Ni$_5$O$_4$(AsO$_4$)$_2$ [C2]
functional: r2SCAN+U
shear modulus G: 61.0 GPa
E-modulus: 155 GPa
Poisson's ratio ν: 0.27
ρ$_{calc}$: 5.22 g/cm^3
incompressibility K: 112 GPa
universal anisotropy index A^U: 0.57

LaMgGa$_3$ [I$\bar{4}$m2]
functional: r2SCAN
shear modulus G: 38.1 GPa
E-modulus: 96.0 GPa
Poisson's ratio ν: 0.26
ρ$_{calc}$: 5.84 g/cm^3
incompressibility K: 66.6 GPa
universal anisotropy index A^U: 0.13